DFT results

A neutral V$_\text{Bi}$ center in rhombohedral BiInF$_{6}$ (No. 148) (32-site supercell) was studied in r2SCAN, where its average outward breathing displacement of the defect's nearest neighbours equals 0.446 angstrom and its largest displacement of a host atom equals 0.547 angstrom.

Within r2SCAN, a neutral V$_\text{Sc}$ center in tetragonal LaScPd$_{6}$ (No. 123) (32-site supercell) is found to have an average outward breathing displacement of the defect's nearest neighbours of -0.025 angstrom and a largest displacement of a host atom of 0.083 angstrom.

A neutral Pt$_\text{Ni}$ center in rhombohedral Sr$_{2}$PtNiO$_{6}$ (No. 148) (40-site supercell) was studied in r2SCAN, where its average outward breathing displacement of the defect's nearest neighbours equals 0.070 angstrom and its largest displacement of a host atom equals 0.143 angstrom.

Within r2SCAN, a neutral P$_\text{Rh}$ center (site 2 of 2) in trigonal LaRh$_{2}$P$_{2}$ (No. 154) (30-site supercell) is found to have an average outward breathing displacement of the defect's nearest neighbours of -0.051 angstrom and a largest displacement of a host atom of 0.144 angstrom.

Within r²SCAN+D3(BJ), a neutral Se vacancy (3-fold site) in Sb4Se3 (R-3m) (28-atom cell) is found to have an average outward breathing displacement of the defect's nearest neighbours of -0.142 angstrom and a largest displacement of a host atom of 0.160 angstrom.

Within PBEsol, a neutral V$_\text{Li}$ center (site 2 of 2) in monoclinic Li$_{2}$LaBiSe$_{4}$ (No. 10) (32-site supercell) is found to have an average outward breathing displacement of the defect's nearest neighbours of 0.062 angstrom and a largest displacement of a host atom of 0.162 angstrom.

A neutral V$_\text{Si}$ center in orthorhombic TaIrSi (No. 62) (24-site supercell) was studied in r2SCAN, where its average outward breathing displacement of the defect's nearest neighbours equals -0.119 angstrom and its largest displacement of a host atom equals 0.244 angstrom.

Within r2SCAN, a neutral V$_\text{W}$ center (next to 8 Ta) in tetragonal Ta$_{4}$W$_{3}$ (No. 139) (35-site supercell) is found to have an average outward breathing displacement of the defect's nearest neighbours of -0.064 angstrom and a largest displacement of a host atom of 0.065 angstrom.

Within r2SCAN, a neutral Si$_\text{Ge}$ center (next to 4 Ge, 5 Pd and 1 Zr) in monoclinic ZrPd$_{3}$Ge$_{3}$Si (No. 6) (32-site supercell) is found to have an average outward breathing displacement of the defect's nearest neighbours of -0.043 angstrom and a largest displacement of a host atom of 0.092 angstrom.

A neutral Sc$_\text{Pd}$ center in tetragonal ScPdGa$_{5}$ (No. 123) (28-site supercell) was studied in r2SCAN, where its average outward breathing displacement of the defect's nearest neighbours equals 0.061 angstrom and its largest displacement of a host atom equals 0.061 angstrom.

Within r2SCAN, a neutral Bi$_\text{Sb}$ center in hexagonal Pt$_{2}$BiSb (No. 187) (32-site supercell) is found to have an average outward breathing displacement of the defect's nearest neighbours of 0.082 angstrom and a largest displacement of a host atom of 0.086 angstrom.

Within r2SCAN, a neutral V$_\text{Ge}$ center (next to 1 Ge, 2 Si and 1 Sn) in monoclinic Si$_{5}$Ge$_{4}$Sn (No. 8) (30-site supercell) is found to have an average outward breathing displacement of the defect's nearest neighbours of -0.496 angstrom and a largest displacement of a host atom of 1.952 angstrom.

A neutral Al vacancy (next to 4 Al, 9 Co and 1 Cu) in Co3CuAl2 (P4mm) (24-atom cell) was studied in PBEsol, where its average outward breathing displacement of the defect's nearest neighbours equals -0.073 angstrom and its largest displacement of a host atom equals 0.202 angstrom.

A neutral V$_\text{Cu}$ center (next to 4 Al, 3 Cu and 4 Ir) in trigonal Ir$_{2}$Cu$_{3}$Al$_{3}$ (No. 156) (32-site supercell) was studied in r2SCAN, where its average outward breathing displacement of the defect's nearest neighbours equals -0.028 angstrom and its largest displacement of a host atom equals 1.711 angstrom.

A neutral V$_\text{Co}$ center in tetragonal Ta$_{2}$Ru$_{5}$Co (No. 123) (32-site supercell) was studied in r2SCAN, where its average outward breathing displacement of the defect's nearest neighbours equals 0.003 angstrom and its largest displacement of a host atom equals 0.016 angstrom.

Within r2SCAN, a neutral V$_\text{O}$ center (site 2 of 2) in orthorhombic BaZnO$_{2}$ (No. 63) (32-site supercell) is found to have an average outward breathing displacement of the defect's nearest neighbours of -0.199 angstrom and a largest displacement of a host atom of 0.236 angstrom.

Within r2SCAN, a neutral Hg$_\text{Zn}$ center (site 2 of 7) in monoclinic HgZn$_{7}$SeTe$_{7}$ (No. 6) (32-site supercell) is found to have an average outward breathing displacement of the defect's nearest neighbours of 0.134 angstrom and a largest displacement of a host atom of 0.184 angstrom.

A neutral Ni$_\text{Zr}$ center (site 3 of 3) in triclinic Zr$_{5}$Ni$_{2}$ (No. 2) (28-site supercell) was studied in r2SCAN, where its average outward breathing displacement of the defect's nearest neighbours equals -0.709 angstrom and its largest displacement of a host atom equals 1.198 angstrom.

Within r²SCAN+D3(BJ), a neutral S-on-Se antisite in NbSnS2Se2 (P-3m1) (24-atom cell) is found to have an average outward breathing displacement of the defect's nearest neighbours of -0.042 angstrom and a largest displacement of a host atom of 0.043 angstrom.

Within r2SCAN, a neutral Zr$_\text{Nb}$ center in tetragonal ZrNbSb (No. 139) (30-site supercell) is found to have an average outward breathing displacement of the defect's nearest neighbours of 0.047 angstrom and a largest displacement of a host atom of 0.096 angstrom.

Within r2SCAN, a neutral Ti$_\text{Ta}$ center (site 2 of 4) in orthorhombic Ta$_{5}$Ti$_{3}$C$_{8}$ (No. 21) (32-site supercell) is found to have an average outward breathing displacement of the defect's nearest neighbours of -0.011 angstrom and a largest displacement of a host atom of 0.019 angstrom.

A neutral V$_\text{Sb}$ center in trigonal Ba$_{3}$NiSb$_{2}$O$_{9}$ (No. 164) (30-site supercell) was studied in r2SCAN (remark: doubtful: the cell may not be fully relaxed), where its average outward breathing displacement of the defect's nearest neighbours equals 0.260 angstrom and its largest displacement of a host atom equals 0.377 angstrom.

Within r2SCAN, a neutral Nb$_\text{Fe}$ center in cubic LiNbFeSn (No. 216) (32-site supercell) (remark: doubtful) is found to have an average outward breathing displacement of the defect's nearest neighbours of 0.083 angstrom and a largest displacement of a host atom of 0.091 angstrom.

A neutral V$_\text{Cs}$ center (next to 4 As and 8 Cs) in hexagonal Cs$_{3}$As (No. 185) (24-site supercell) was studied in r2SCAN, where its average outward breathing displacement of the defect's nearest neighbours equals -0.099 angstrom and its largest displacement of a host atom equals 0.731 angstrom.

A neutral Sn$_\text{Pt}$ center (site 2 of 3) in trigonal SnPt$_{3}$S$_{4}$Se$_{4}$ (No. 156) (36-site supercell) was studied in r²SCAN+D3(BJ), where its average outward breathing displacement of the defect's nearest neighbours equals 0.157 angstrom and its largest displacement of a host atom equals 0.165 angstrom.

Within r2SCAN, a neutral V$_\text{Zr}$ center (4-fold site) in tetragonal MgZr$_{2}$Rh (No. 99) (32-site supercell) is found to have an average outward breathing displacement of the defect's nearest neighbours of 0.028 angstrom and a largest displacement of a host atom of 0.166 angstrom.

A neutral V$_\text{Pd}$ center (site 2 of 3) in tetragonal Ba$_{2}$Pd$_{4}$AuSb$_{3}$ (No. 115) (30-site supercell) was studied in PBEsol, where its average outward breathing displacement of the defect's nearest neighbours equals 0.001 angstrom and its largest displacement of a host atom equals 0.150 angstrom.

A neutral V$_\text{P}$ center in orthorhombic InGaPSb (No. 24) (32-site supercell) was studied in r2SCAN, where its average outward breathing displacement of the defect's nearest neighbours equals -0.154 angstrom and its largest displacement of a host atom equals 0.422 angstrom.

Within r²SCAN+D3(BJ), a neutral V$_\text{Te}$ center (site 2 of 2) in monoclinic Pt$_{4}$SSe$_{5}$Te$_{2}$ (No. 6) (24-site supercell) is found to have an average outward breathing displacement of the defect's nearest neighbours of 0.048 angstrom and a largest displacement of a host atom of 0.070 angstrom.

A neutral V$_\text{O}$ center in trigonal BaOsFeO$_{6}$ (No. 149) (27-site supercell) was studied in r2SCAN, where its average outward breathing displacement of the defect's nearest neighbours equals 0.231 angstrom and its largest displacement of a host atom equals 0.368 angstrom.

Within r2SCAN, a neutral Ga$_\text{Al}$ center (site 2 of 3) in monoclinic Ga$_{3}$Al$_{4}$BN$_{8}$ (No. 8) (32-site supercell) is found to have an average outward breathing displacement of the defect's nearest neighbours of 0.044 angstrom and a largest displacement of a host atom of 0.058 angstrom.

Within r2SCAN, a neutral V$_\text{O}$ center in monoclinic H$_{4}$FeO$_{2}$Br$_{2}$ (No. 12) (36-site supercell) is found to have an average outward breathing displacement of the defect's nearest neighbours of -0.724 angstrom and a largest displacement of a host atom of 0.787 angstrom.